Computed values

DFT (PBEsol) run on triclinic TiNb4TaC6 (space group P1), point defect Va_C^× (next to 5 Nb and 1 Ti), 36-atom cell, from the pure elements (remark: doubtful: it relaxed to a cell whose proportions differ from the given one's by over 8%) finished: defect formation enthalpy ΔH_f = 0.15 eV
WC run on Zr2BiO2 (space group I4/mmm), neutral Bi vacancy, 25-atom cell, from the pure elements (remark: doubtful: it includes the strain energy of another functional's geometry) finished: defect formation enthalpy ΔH_f = 2.69 eV
HSE06 hybrid DFT run on tetragonal YZr2Pd9 (space group P4/mmm), point defect Zr_Pd^× (site 1 of 4), 24-atom cell, from the pure elements (remark: doubtful: it includes the strain energy of another functional's geometry) finished: defect formation enthalpy ΔH_f = 3.98 eV
DFT (PBEsol) run on cubic MgCu5 (space group F-43m), point defect Va_Cu^× (6-fold site), 48-atom cell, Cu-rich finished: defect formation enthalpy ΔH_f = 0.96 eV
HSE06 hybrid DFT run on orthorhombic Ca5Pd2Ge (space group Fmmm), point defect Va_Pd^× (site 2 of 2), 32-atom cell, from the pure elements (remark: doubtful: it includes the strain energy of another functional's geometry) finished: defect formation enthalpy ΔH_f = 1.96 eV
r2SCAN meta-GGA run on tetragonal La4Ni3Sb8 (space group P-4m2), point defect Va_La^× (13-fold site), 30-atom cell, from the pure elements finished: defect formation enthalpy ΔH_f = 4.48 eV
HSE06 hybrid DFT run on orthorhombic Pt2NiCu9 (space group Cmmm), point defect B_i^×, 24-atom cell, from the pure elements (remark: doubtful: it includes the strain energy of another functional's geometry) finished: defect formation enthalpy ΔH_f = 0.29 eV
HSE06 hybrid DFT run on Cu2HgBr3I (space group P1), neutral Br-on-I antisite, 35-atom cell, from the pure elements (remark: doubtful: it includes the strain energy of another functional's geometry) finished: defect formation enthalpy ΔH_f = -0.19 eV
r2SCAN meta-GGA run on tetragonal NbV2Ga2 (space group P4/mbm), point defect Nb_V^×, 30-atom cell, from the pure elements finished: defect formation enthalpy ΔH_f = -0.29 eV
DFT (PBEsol) run on trigonal Mg3RhCu2 (space group P-3m1), point defect O_i^×, 36-atom cell, from the pure elements finished: defect formation enthalpy ΔH_f = -3.02 eV
DFT (PBEsol) run on tetragonal Ga6PAs5 (space group P-4m2), point defect Va_Ga^× (site 2 of 3), 24-atom cell, from the pure elements finished: defect formation enthalpy ΔH_f = 3.27 eV
r2SCAN meta-GGA run on tetragonal Sc5Ni2Bi (space group I4/mcm), point defect Sc_i^×, 32-atom cell, from the pure elements finished: defect formation enthalpy ΔH_f = 2.22 eV
DFT (PBEsol) run on rhombohedral Hf4ZrC4N (space group R3m), point defect N_i^×, 40-atom cell, from the pure elements finished: defect formation enthalpy ΔH_f = 2.37 eV
r2SCAN meta-GGA run on Au3In5Sn (space group P3m1), neutral Au-on-In antisite (site 1 of 5), 36-atom cell, from the pure elements finished: defect formation enthalpy ΔH_f = 0.43 eV
r2SCAN meta-GGA run on monoclinic Hf4NbCN4 (space group Cm), point defect Nb_Hf^× (site 4 of 4), 30-atom cell, from the pure elements finished: defect formation enthalpy ΔH_f = 1.12 eV
DFT (PBEsol) run on monoclinic Zn8S5Te3 (space group Cm), point defect Va_Te^× (site 2 of 3), 32-atom cell, from the pure elements finished: defect formation enthalpy ΔH_f = 2.33 eV
BEEF-vdW run on L21 TiFe2Ga, point defect Ga_Ti^×, 32-atom cell, from the pure elements (remark: doubtful: it includes the strain energy of another functional's geometry) finished: defect formation enthalpy ΔH_f = 0.99 eV
r2SCAN+SOC run on BaPtZn (space group P63/mmc), neutral Zn vacancy, 24-atom cell, from the pure elements finished: defect formation enthalpy ΔH_f = 1.11 eV
HSE06 hybrid DFT run on orthorhombic PtSnS (space group Pca21), point defect Xe_i^×, 24-atom cell, from the pure elements (remark: doubtful: it includes the strain energy of another functional's geometry) finished: defect formation enthalpy ΔH_f = 10.02 eV
r2SCAN meta-GGA run on trigonal Mg3AgZn8 (space group P3m1), point defect Va_Zn^× (site 2 of 4), 36-atom cell, from the pure elements finished: defect formation enthalpy ΔH_f = 0.54 eV
PET-OMat-S (machine-learned potential) run on tetragonal VNi (space group P4/nmm), point defect Va_V^×, 32-atom cell, Ni-rich finished: defect formation enthalpy ΔH_f = 2.43 eV
AM05 run on In3Ga5P8 (space group Amm2), neutral P vacancy (site 2 of 5), 32-atom cell, from the pure elements (remark: doubtful: it includes the strain energy of another functional's geometry) finished: defect formation enthalpy ΔH_f = 2.54 eV
r2SCAN+SOC run on tetragonal Ca4SnP (space group P4/mmm), point defect Va_Sn^×, 24-atom cell, from the pure elements (remark: doubtful: it includes the strain energy of another functional's geometry) finished: defect formation enthalpy ΔH_f = 3.59 eV
r2SCAN meta-GGA run on monoclinic Ta3Nb5P8 (space group Cm), point defect P_Nb^× (site 2 of 5), 32-atom cell, from the pure elements finished: defect formation enthalpy ΔH_f = 4.75 eV
PET-MAD-S 1.6 (machine-learned potential) run on trigonal Cs2TcF6 (space group P-3m1), point defect F_i^×, 27-atom cell, from the pure elements finished: defect formation enthalpy ΔH_f = -2.06 eV
HSE06 hybrid DFT run on cubic Cs2LiTlCl6 (space group Fm-3m), point defect Va_Cs^×, 30-atom cell, from the pure elements (remark: doubtful: it includes the strain energy of another functional's geometry) finished: defect formation enthalpy ΔH_f = 6.49 eV
r2SCAN meta-GGA run on orthorhombic Zr3Ti3Au2 (space group Pmm2), point defect Va_Zr^× (site 2 of 2), 32-atom cell, from the pure elements finished: defect formation enthalpy ΔH_f = 1.85 eV
PET-MAD-S 1.6 (machine-learned potential) run on Y3Ir7B2 (space group C2/m), neutral Y vacancy (20-fold site), 36-atom cell, from the pure elements finished: defect formation enthalpy ΔH_f = 4.44 eV
HSE06+D3(BJ) run on trigonal Zr3SSe5 (space group P3m1), point defect O_i^×, 36-atom cell, from the pure elements (remark: doubtful: it includes the strain energy of another functional's geometry) finished: defect formation enthalpy ΔH_f = -1.40 eV
r2SCAN+SOC run on orthorhombic CsAgF3 (space group Cmmm), point defect Va_Cs^×, 30-atom cell, from the pure elements finished: defect formation enthalpy ΔH_f = 5.46 eV
PET-OMAD-S (machine-learned potential) run on tetragonal LaYBi (space group P4/nmm), point defect Va_Y^×, 24-atom cell, from the pure elements finished: defect formation enthalpy ΔH_f = 0.57 eV
DFT (PBEsol) run on trigonal Sc3RuGa3Ge2 (space group P31m), point defect Sc_i^×, 54-atom cell, from the pure elements finished: defect formation enthalpy ΔH_f = 2.58 eV